First-principles data

A C atom (in C6H18HfN3; bonded to 3 H and N; one of 6 alike) of the adsorbed product of the step O-H* + Hf(NMe2)4 → O-Hf(NMe2)3* + HNMe2 on OH/H-terminated Si0.5Ge0.5(100) (OH on Si and H on Ge of each dimer, alternating sides along the row) (surface coverage 0.82 nm⁻²) was studied in HSE06 ΔSCF on r2SCAN+rVV10 geometries (remark: not checked against measurements; one random arrangement of the alloy; the product may have lower forms), where its core-level C 1s binding-energy shift (relative to C bonded to 3 H and N in gaseous Hf(NMe2)4, a mean over 8 such atoms) equals -0.58 eV.

Within r²SCAN, N interstitial migration in tantalum hemicarbide (P-3m1) (highest TS for 2D diffusion in the (001) plane, N coordination: 3 Ta) is found to have a vibrational energy ħω of N in the fixed host (lower of two modes across the path) of 98 meV and a vibrational energy ħω of N in the fixed host (higher of two modes across the path) of 101 meV.